| Compound | Case | Theory | Minimum interatomic distance between C of the adsorbed molecule and Mo of the substrate surface [Å] | Vertical distance of the precursor's Mo above the undisturbed layer's highest heavy atom [Å] | net charge of the adsorbed molecule by Bader charge analysis [e] |
|---|---|---|---|---|---|
| pristine Mo(110) | Mo(C6H6)2 adsorbed on a full inhibitor layer of aniline (bound by aniline → C6H6N* + ½ H2; 2.6 per nm²), less one molecule per cell,, 1.54 nm² cell | r²SCAN+rVV10 | 2.28 | 1.8 | -0.85 |